DFT results

We ran r2SCAN+rVV10 on Gd$_6$BCl$_{12}$ [R$\bar{3}$] and found that its site moments (Gd) is 7.00 μB and its site moments (B) is -0.20 μB.

We ran DFT (r2SCAN) on FePd$_8$ [I4/mmm] and found that its site moments (Fe) is 3.60 μB.

When MnRuBe$_4$ [F$\bar{4}$3m] is calculated with DFT (r2SCAN), the site moments (Mn) is 3.14 μB, the site moments (Ru) is 0.25 μB and the site moments (Be) is -0.05 μB.

When SrInPuBr6 [P-31c] is calculated with r2SCAN+U, the site moments (Pu) is 4.82 μB.

We ran r2SCAN+rVV10 on Cs$_2$VSe$_3$ [Cmcm] and found that its site moments (V) is 1.12 μB.

When Th6OsCl15 [Im-3m] is calculated with r2SCAN+rVV10, the site moments (Th) is 0.05 μB and the site moments (Os) is -0.03 μB.

We ran DFT (r2SCAN) on NiMnSe3 [R-3] and found that its site moments (Se) is -0.13 μB.

When shandite Rh$_3$Sn$_2$S$_2$ is calculated with DFT (r2SCAN), the site moments (Rh) is 0.15 μB.

We ran r2SCAN+rVV10 on Cu6NbWTe8 [P-4m2] and found that its site moments (Nb) is 0.07 μB and its site moments (W) is 0.46 μB.

When CrAu$_8$Al$_2$ [C2/m] is calculated with DFT (r2SCAN), the site moments (Cr) is 3.79 μB.

When CsUF$_6$ [R$\bar{3}$] is calculated with r2SCAN+U, the site moments (U) is 0.88 μB.

When KNiGa2(PO4)3·2H2O [C2/c] is calculated with r2SCAN+U, the site moments (Ni) is 1.73 μB.